- wurtzite BeO (P6_3mc, No. 186), Si-for-Be substitution: DD-RSH-CAM (remark: a further charge may be stable) highest stable charge 2 e, lowest stable charge -4 e
- zinc blende GeSi (F-43m, No. 216), Cd-for-Ge substitution: DD-RSH-CAM highest stable charge 0.00 e